Computed values

crystal, space group, observed, theory, remark, formation energy per atom [eV atom⁻¹]
trigonal Mo2Si, #164, -, SevenNet-l3i5 (machine-learned potential), -, -0.20
monoclinic FO2PbSb, #11, -, LDA, doubtful: it includes the strain energy of another functional's geometry, -1.83
Hf3MoCN3, Amm2, -, r2SCAN+D3(BJ)-ATM, -, -1.42
tetragonal Si5Sn, #119, -, HSE06, doubtful: it includes the strain energy of another functional's geometry, 0.10
MgLaPtAu, R3m, -, WC, -, -0.85
orthorhombic MgO4Se, #31, MgO4Se (phase not stated): formation enthalpy = -968.51 kJ/mol (298 K), r2SCAN, -, -1.53
trigonal C3Nb2V, #164, -, r2SCAN, -, -0.62
orthorhombic AgBaCaIrN, #74, -, LAK, doubtful: it includes the strain energy of another functional's geometry, -0.52